DFT results

* a rearranged form of bare monoclinic ZrO2(001), after adsorbing 16.8 HF per nm², 1.07 nm² cell: rev-vdW-DF2//r2SCAN+rVV10 (remark: a rebuilt layer, which a real surface needn't reach) ΔV_vac relative to the unmodified surface, referenced to the bulk-like potential in the slab interior -0.17 eV
* initially bare α-quartz SiO2(0001), closed by siloxane bridges, after replacing 0.7 O per nm² by S, 1.44 nm² cell: r2SCAN+rVV10 ΔV_vac relative to the unmodified surface, referenced to the bulk-like potential in the slab interior -0.02 eV